[r2SCAN+D3(BJ)] MgO: formation energy = -3.11 eV/atom [measured: formation enthalpy -601.7 kJ/mol (NaCl type, 298 K)]